Computed values

HSEsol run on tetragonal TiRh (remark: in its own antiferromagnetic order) finished: magnetic moment per atom = 0.00 μB per atom
GGA-PBE run on Ni2TiAl (space group Fm-3m) finished: magnetic moment per atom = 0.00 μB per atom
r2SCANh run on rock-salt EuTe (remark: in its own antiferromagnetic order) finished: magnetic moment per atom = 0.00 μB per atom
revPBE+D3 run on BaYb2CuO5 (space group Pnma) finished: magnetic moment per atom = 0.11 μB per atom
r2SCANh run on K₂EuSiSe₅ (space group #14) finished: magnetic moment per atom = 0.78 μB per atom
PBE0 run on alpha-TiPt (remark: in its own antiferromagnetic order) finished: magnetic moment per atom = 0.00 μB per atom
GGA-PBE run on C15 TaCo₂ (space group #227) finished: magnetic moment per atom = 0.23 μB per atom
rev-vdW-DF2 run on A15 Cr₃Ir (remark: in its own antiferromagnetic order) finished: magnetic moment per atom = 0.00 μB per atom